DFT results

Calculations on the gas-phase reaction Ti(SiH3)Cl3 → Ti(SiH3)Cl2 + Cl with a collision-limit estimate on CCSD(T)//PBE0-D3(BJ) (remark: not checked against measurements) yield a log10(k∞,max/s⁻¹) at 200 °C of -28.7, a log10(k∞,max/s⁻¹) at 300 °C of -20.6 and a log10(k∞,max/s⁻¹) at 400 °C of -14.9.